DFT results

With DFT-PBE, we obtain for CaPd<sub>2</sub>CuH [P4/mmm, no. 123] an energy of formation of -0.3 eV per atom.

Calculations on LiSrSb [P-6m2, no. 187] with DFT (LDA) yield an energy of formation of -0.9 eV per atom.

With DFT-r2SCAN, we obtain for chromium(III) carbodiimide (Cr<sub>2</sub>(CN<sub>2</sub>)<sub>3</sub>) [R-3c, no. 167] an energy of formation of -0.3 eV per atom.

With rev-vdW-DF2, we obtain for Th<sub>2</sub>Pd [I4/mcm, no. 140] an energy of formation of -0.5 eV per atom.